| Crystal | Symmetry | System | measured | Theory | Remark | Result |
|---|---|---|---|---|---|---|
| rock-salt LaS | Fm-3m | at 4.5 GPa | LaS (cubic, Fm-3m) at ambient pressure: density 5.75 g/cm³; LaS (rock-salt, Fm-3m) at ambient pressure: a = 5.84 Å | GGA-PBEsol | - | unit-cell edge length a 5.717 Å; density 6.078 g/cm^3; average nearest-neighbour interatomic distance 2.858 Å; minimum distance from La to its nearest neighbors 2.858 Å; maximum first-shell La–neighbour separation r_max 2.858 Å; volume change -4.436 % |
| B2 NiAl | Pm-3m | -1% biaxial strain in the (001) plane | - | MEAM (force field) | without LO-TO splitting | maximum zone-center phonon frequency (no LO-TO splitting) 313 1/cm |
| SnZnO2 | P4mm | at 2 GPa | - | PBE+D3 | - | calculated Eg (direct) 1.000 eV |
| Sr₂BiTaO₆ | Pmm2, no. 25 | - | - | LDA | - | cell volume per atom 16.1 Å^3/atom |